First-principles data

HSE06 hybrid DFT run on NaLaTe2 (space group R-3m, No. 166) finished: net magnetization = 0.00 μB per atom
DFT (PBEsol) run on ScAl3O6 (space group P1, No. 1) finished: optical dielectric constant = 2.84, lowest zone-center optical phonon frequency = 134 1/cm, highest Γ-point phonon frequency including LO–TO splitting = 989 1/cm
r²SCAN+rVV10 with independent particles and HSE06's gap run on KCdP (space group P4/nmm, No. 129) finished: high-frequency dielectric constant ε_∞ in the independent-particle approximation = 7.82, spread in the absorption edge across light polarizations = 0.54 eV, optical absorption coefficient α at 589 nm = 5.42 per μm
r2SCAN meta-GGA run on Li2PtCd2 (space group R-3m, No. 166) finished: theoretical density = 8.56 g cm⁻³, ΔE vs. competing phases = 10 meV/atom, cohesive energy = 2.62 eV atom⁻¹, Fermi-level density of states = 0.32 per eV per atom
HSE06 hybrid DFT run on Cs2LiBiF6 (space group Fm-3m, No. 225) finished: calculated bandgap energy = 6.29 eV
r²SCAN+U run on Nd2CoGaO6 (space group R-3, No. 148), non-spin-polarized finished: average volume per atom = 11.1 Å3/atom
DFT (PBE) run on Pd3TlInSe2 (space group R-3m, No. 166) finished: theoretical density = 8.94 g cm⁻³, ΔE vs. competing phases = 55 meV/atom, cohesive energy = 3.35 eV atom⁻¹, Fermi-level density of states = 0.45 per eV per atom
r²SCAN+rVV10 run on CsZnPS4 (space group I-4) finished: net magnetization = 0.00 μB per atom
HSE06 with spin-orbit coupling run on GaGe3HTe4 (space group P3m1) finished: HSE06+SOC band gap indirectness (E_dir − E_g) = 0.49 eV, valley splitting energy at the top of the valence band with the HSE06 hybrid functional = 0.000 meV
r²SCAN with independent particles and G0W0's gap run on antifluorite K2O, gap: G0W0, wavelength: 589, thickness: 500 finished: spread in the absorption edge across light polarizations = 0.00 eV, optical absorption coefficient α at 589 nm = 0.00 per μm, high-frequency dielectric constant ε_∞ in the independent-particle approximation = 2.77, Abbe value = 21.3
r2SCAN meta-GGA run on Rb2CuInH4 (space group Amm2) finished: average volume per atom = 21.8 Å3/atom
r²SCAN+D4 with independent particles and HSE06's gap run on LiP (space group P3221, No. 154), gap: HSE06, wavelength: 589, thickness: 500 finished: high-frequency dielectric constant ε_∞ in the independent-particle approximation = 11.84
r2SCAN meta-GGA run on Pd2GaSb (space group Pmn21, No. 31) finished: average volume per atom = 18.7 Å3/atom
HSE06, changed by as much as spin-orbit coupling changes PBE's run on Cu3In3Te4I4 (space group P-4, No. 81), gap: HSE06, wavelength: 589, thickness: 500 finished: bandgap calculated with spin–orbit coupling (SOC) = 1.34 eV
r²SCAN+rVV10 run on BaTe2O6 (space group P312, No. 149) finished: calculated Kane energy at the minimum direct band gap = 1.33 eV
r2SCAN meta-GGA run on BaIrSiP3 (space group Cmcm, No. 63) finished: average volume per atom = 20.9 Å3/atom
r2SCAN meta-GGA run on BaTl (space group Pm-3m, No. 221) finished: formation enthalpy = -0.53 eV atom⁻¹
r2SCAN meta-GGA run on WAlGe (space group P3212, No. 153) finished: formation enthalpy = -0.08 eV atom⁻¹
anisotropic Eliashberg theory in PBEsol run on RhGaGe (space group F-43m, No. 216) finished: critical temperature within the anisotropic Migdal–Eliashberg formalism = 10.3 K
r2SCAN meta-GGA run on ilmenite CdTiO3 (space group R-3, No. 148) finished: optical dielectric constant = 5.18, lowest zone-center optical phonon frequency = 115 1/cm, highest Γ-point phonon frequency including LO–TO splitting = 744 1/cm
r²SCAN+rVV10 run on BiSbCl4 (space group P1, No. 1) finished: formation enthalpy = -0.94 eV atom⁻¹
r²SCAN+rVV10 run on CsLiBeCl4 (space group I-4) finished: net magnetization = 0.00 μB per atom
r2SCAN meta-GGA run on NaBaPtH5 (space group Imm2, No. 44) finished: theoretical density = 5.05 g cm⁻³, ΔE vs. competing phases = 22 meV/atom, cohesive energy = 3.11 eV atom⁻¹
r2SCAN meta-GGA run on Sc2RuRh5C (space group I4mm) finished: energy width of the hyperbolic regime = 0.00 eV, chroma C* = 7, CIELAB L* = 75, colour coordinate a* = -1, color coordinate b* = -7, lowest plasma energy E_p over electric-field directions = 4.92 eV